First-principles data

PbSn(100) in Pmma, no. 51, 7.1 Å thick
functional: PBE+SOC
remark: doubtful: it includes the strain energy of another functional's geometry
surface energy: 0.3 J/m2

Mo$_3$Al$_3$SiGe$_2$ in C2, no. 5
functional: WC
density of states within about 0.4 eV of the Fermi level: 0.467 states/eV per atom

Cd$_4$HgS$_5$ in Cm, no. 8, Cl$_\text{S}$ (site 3 of 5), 1-in-15 replacement
functional: LDA
remark: doubtful
net spin moment of the cell: 0.000 μB
largest spin moment on one atom: 0.000 μB

Ti7Nb3Si6 in P-62m, Ta substituting for Ti (8-fold site), 14.3% Ta
functional: rVV10
density of states within about 0.4 eV of the Fermi level: 0.835 states/eV per atom

scandia(0001) in R$\bar{3}$c, no. 167, 4.8 Å thick
functional: r2SCAN
theoretical band gap: 3.0 eV
lab value: bulk Sc2O3 (Ia-3): band gap 6.0 eV (approximate)

SrZnPF, slab model of the (100) surface, roughly 8 angstroms thick
functional: PBE+D3(BJ)
ionization energy: 3.9 eV

MnNiP$_2$S$_6$ in C2, no. 5, 2D slab, 1L
functional: rev-vdW-DF2
formation energy: -0.3 eV/atom

Sc$_2$AlInN$_4$ in Cm, no. 8
functional: PBEsol
mean electron effective mass: 0.52 m_e

LuBa$_2$Cu$_3$O$_6$ in P4/mmm, no. 123, Lu$_\text{i}^{0}$, 48-atom simulation cell, with respect to the elemental phases
functional: SevenNet-l3i5 (machine-learned potential)
formation energy: -1.1 eV

CuAg$_3$I$_4$ in P$\bar{4}$3m, no. 215
functional: GFN1-xTB (tight binding)
bulk modulus: 45 GPa

HfSnSi$_2$O$_8$ in Cmm2, no. 35, V$_\text{O}^{0}$ (site 3 of 4), cell size N$_{atoms}$ = 24
functional: HSE06@PBE
theoretical widest gap near the Fermi level: 3.404 eV
theoretical gap between filled and empty levels: 3.404 eV

Cs$_3$P$_2$Cl$_9$ in P$\bar{3}$m1, no. 164
functional: PBEsol
formation energy: -1.3 eV/atom

AlIn$_3$P$_4$ in P$\bar{4}$3m, no. 215
functional: PBEsol
volume: 24 Å³/atom

GeSSe, V$_\text{Ge}^{0}$ in a sheet, 48-atom simulation cell, with respect to the elemental phases
functional: r2SCAN
remark: doubtful: it includes the strain energy of another functional's geometry
formation energy: 2.3 eV

Cs$_2$Pd$_2$PtSe$_4$ in Fmmm, no. 69
functional: rev-vdW-DF2
formation energy: -0.7 eV/atom

W2SSe3 in C2/m, sheet, 2 layers
functional: rev-vdW-DF2
electron affinity: 3.8 eV